F8MgO2TaV [Cm]; PET-OMat-S+D3(BJ) (machine-learned potential); incompressibility: 27 GPa
Sc2Br4ICl [Cm]; MACE-MPA-0+D3(BJ) (machine-learned potential); E_f: -2.01 eV per atom